First-principles data

monoclinic EuF7Sn (P21, no. 4), (0 0 1) facet, t_film = 8.1 Å by PBEsol+SOC => maximum local spin moment 5.910 Bohr magnetons, maximum on-site orbital magnetic moment (absolute value) 1.266 Bohr magnetons
hexagonal CsSbSn (P63mc, no. 186), (11-20) facet, t_film = 6.7 Å by r2SCAN meta-GGA => electron affinity χ 2.14 eV
monoclinic Ge2SnTe4 (C2/m, no. 12) by GGA-PBEsol => bulk modulus B_0 38 GPa
orthorhombic Al5Co4Ir (Cmmm, no. 65) by HSE06 hybrid DFT => calculated VBM–CBM gap 0.00 eV
tetragonal Au2NiSc3 (P4/mmm, no. 123), Pt-for-Au substitution, 1 in every 8 substituted by GGA-PBEsol => substitutional energy -0.79 eV
monoclinic GaMg3Zn8 (Cm, no. 8), neutral Mg monovacancy (next to 1 Ga, 3 Mg and 12 Zn), supercell of 36 atoms by DFT-LDA => density of electronic states g(E) within roughly 0.4 eV on either side of the Fermi level 0.294 states/eV per atom
orthorhombic CuGaZn3 (Cmcm, no. 63), (0 1 0) facet, t_film = 23.0 Å by HISS => calculated VBM–CBM gap 0.00 eV
monoclinic AuSbSrTe3 (P21/m, no. 11), (0 1 0) facet, t_film = 11.0 Å by r2SCAN meta-GGA => calculated VBM–CBM gap 0.88 eV
rhombohedral Se3Y2 (R-3c, no. 167) by TASK => calculated VBM–CBM gap 3.20 eV
orthorhombic ordered Cs0.5Rb0.5Au (Amm2, no. 38), (1 1 0) facet, t_film = 12.1 Å by HSEsol+SOC => calculated lowest direct bandgap 0.826 eV
monoclinic Nb2Ta2Ti (C2/m, no. 12), (1 0 0) facet, t_film = 13.4 Å by HSE06 hybrid DFT => calculated VBM–CBM gap 0.00 eV
tetragonal ordered Sc5Sn0.5Si0.5Se4 (P4/m, no. 83) by OFR2 => density of electronic states g(E) within roughly 0.4 eV on either side of the Fermi level 0.507 states/eV per atom